First-principles data

| crystal | case | theory | electron affinity (EA) [eV] |
|---|---|---|---|
| 1T-hafnium diselenide | 2D sheet, 2-layer slab | LDA | 5.25 |